Calculated properties

At the r2SCAN level, YCoAl11 (space group C2/m, No. 12) shows a spectral width of the hyperbolic regime of 0.00 eV and an average interband dielectric loss factor ε″ over the 800–2500 nm band of 79.